First-principles data

1. tetragonal Ir2RuO6 [P42/mnm]: r2SCAN meta-GGA bulk modulus 284 GPa
2. Mn2Co4AlAs [I41/amd]: r2SCAN meta-GGA bulk modulus 204 GPa
3. NiVO3 [Cmcm]: r2SCAN meta-GGA bulk modulus 132 GPa
4. orthorhombic YF3 [Pnma]: r2SCAN meta-GGA bulk modulus 123 GPa
5. Mg4As2Te [P63/mmc]: r2SCAN meta-GGA bulk modulus 56 GPa
6. Sr2Si5N8 [Pnma]: r²SCAN+rVV10 bulk modulus 166 GPa
7. hexagonal Sc2Be3Si6O18 [P6/mcc]: DFT (PBEsol) bulk modulus 164 GPa
8. monoclinic HgBiO2Cl [C2/m]: r²SCAN+D4 bulk modulus 47 GPa
9. tetragonal PbIr8ThSr2Ge6Si2 [P4mm]: r2SCAN meta-GGA bulk modulus 120 GPa
10. monoclinic ZrPtBa3Se2S4 [Cc]: r2SCAN meta-GGA bulk modulus 47 GPa
11. PbLu6Bi9Te24 [R3m]: r²SCAN+rVV10 bulk modulus 29 GPa
12. tetragonal Al6KO2N5 [P-4m2]: r²SCAN+rVV10 bulk modulus 153 GPa
13. NbMo2O8F [P21/m]: r²SCAN+rVV10 bulk modulus 60 GPa
14. orthorhombic CuIrMg [Imma]: DFT (PBEsol) bulk modulus 158 GPa
15. Ta8Nb8PbSe7 [P4mm]: r²SCAN+rVV10 bulk modulus 85 GPa
16. rhombohedral PrIF2 [R-3m]: r²SCAN+rVV10 bulk modulus 41 GPa
17. monoclinic Ir3RuNa4Ge4 [Pm]: r2SCAN meta-GGA bulk modulus 109 GPa
18. trigonal Al4Nb4Si2C9 [P-3m1]: r2SCAN meta-GGA bulk modulus 232 GPa
19. triclinic TiSi2O6 [P-1]: r2SCAN meta-GGA bulk modulus 56 GPa
20. monoclinic Mn3BaO6 [C2/m]: r2SCAN meta-GGA bulk modulus 140 GPa
21. orthorhombic ordered Mg0.25Cd0.75Te [Pmn21]: r2SCAN meta-GGA bulk modulus 39 GPa
22. tetragonal Ga4Pt3Cs [P4/mmm]: r2SCAN meta-GGA bulk modulus 35 GPa
23. monoclinic HfZn16Cd15SiTe31 [Cm]: r2SCAN meta-GGA bulk modulus 42 GPa
24. orthorhombic Na2Si2Se5 [Cmcm]: r²SCAN+rVV10 bulk modulus 21 GPa